formula & space group & system & theory & remark & surface formation energy with respect to the bulk and H$_2$ molecules [J/m2] \\
\hline
BC8 Ge & - & (110)-oriented surface, 7.4 Å thick hydrogen-passivated film & DFT (PBE) & doubtful: it includes the strain energy of another functional's geometry & 0.429 \\
4H-SiC & - & (10$\bar{1}$0)-oriented surface, 5.3 Å thick hydrogen-passivated film & PBE+D3 & doubtful: it includes the strain energy of another functional's geometry & 0.040 \\
SiGe & Pmma & (001) surface, 16.8 Å film, hydrogen-capped & DFT (PBEsol) & doubtful: it includes the strain energy of another functional's geometry & 0.572 \\
diamond cubic Si & Fd-3m & (001) surface, 14.9 Å film, hydrogen-capped & DFT (PBEsol) & - & 0.496 \\
SnGe & Pmma & (001) surface, 12.3 Å film, hydrogen-capped & DFT (PBEsol) & - & 0.779 \\